{"compound": "molybdenum", "space_group": "Im-3m, no. 229", "system": "Cl randomly substituted for Mo, 3.0 for every 100 atomic sites of the perfect crystal", "method": "LDA on PBEsol geometries", "density of states at the Fermi level [states/(eV atom)]": 0.60}
{"compound": "NiAl", "space_group": "Pm-3m", "system": "randomly placed Pd atoms on Ni sites, 6.1 per 100 lattice sites, or 12% of the Ni sites", "method": "r²SCAN on PBEsol geometries", "density of states at the Fermi level [states/(eV atom)]": 0.37}
{"compound": "tantalum", "space_group": "Im-3m, no. 229", "system": "Nb randomly substituted for Ta, 6.0 for every 100 atomic sites of the perfect crystal", "method": "LDA on PBEsol geometries", "density of states at the Fermi level [states/(eV atom)]": 1.2}
{"compound": "titanium monosilicide", "space_group": "Pnma, no. 62", "system": "N randomly substituted for Si, 12% of Si sites, equivalent to 6.2 per 100 total lattice sites", "method": "r²SCAN on PBEsol geometries", "remark": "many defects may have changed form on relaxing", "density of states at the Fermi level [states/(eV atom)]": 0.43}
{"compound": "copper dialuminide", "space_group": "I4/mcm, no. 140", "system": "Pd randomly substituted for Cu, 9% of Cu sites, equivalent to 2.9 per 100 total lattice sites", "method": "PBEsol", "density of states at the Fermi level [states/(eV atom)]": 0.34}